Calculated properties

PuIn (P4/mmm) by PET-OMat-S (machine-learned potential) => cell volume per atom 25.4 A^3/atom
Hf5Ru6Sn (Immm) by PET-OMAD-S (machine-learned potential) => bulk modulus K 198 GPa
Si6CSn4Ge (P1) by WC => density of states N(E) averaged over approximately E_F ± 0.4 eV 0.097 states/eV per atom
Pt2Pd3Cu (101) surface (P4/mmm), 10.7 Å thick film by r²SCAN => surface energy σ 1.81 J/m2
SiSSe (P21/c), freestanding sheet, 2-layer stack by HISS => ionization potential 7.26 eV
WMoSiGe3 (Amm2) by r²SCAN => density of states N(E) averaged over approximately E_F ± 0.4 eV 0.178 states/eV per atom
Ta2GaC MAX phase (P63/mmc), Y-on-Ta substitution, substituted fraction x = 1/16 by optPBE-vdW => energy of substitution 0.12 eV
Tl2ZnSiTe4 (I-42m) by PET-OMat-S (machine-learned potential) (remark: without LO-TO splitting) => ω_max(Γ) 338 cm⁻¹
Ti2Ir2Au (P4/mbm), Co-on-Ir substitution, substituted fraction x = 1/12 by LDA => density of states N(E) averaged over approximately E_F ± 0.4 eV 0.631 states/eV per atom
Y2ZnAl (110) surface (Fm-3m), 5.0 Å thick film by r²SCAN => surface energy σ 1.19 J/m2
Zn2SnGeAsSb3 (P1) by rSCAN (remark: doubtful: it includes the strain energy of another functional's geometry) => formation energy -0.10 eV atom⁻¹
WMoSeTe3 (Pmn21), freestanding sheet, 2-layer stack by HSE06 (remark: doubtful) => ionization potential 5.37 eV
ZrNbCGe (11-20) surface (P-3m1), 8.1 Å thick film by r²SCAN => work function Φ 3.56 eV
Sr2Ca3LaTe6 (C2/m), neutral La-on-Sr antisite defect, calculated in a cell of 36 atoms by r²SCAN => density of states N(E) averaged over approximately E_F ± 0.4 eV 0.333 states/eV per atom
Ga5NPAs3 (010) surface (Imm2), 7.6 Å thick film by HSE06 => calculated lowest direct band-gap energy E_dir 0.859 eV
TaSn2S3Se3 (P3m1) by rev-vdW-DF2 (remark: doubtful: it includes the strain energy of another functional's geometry) => formation energy -0.57 eV atom⁻¹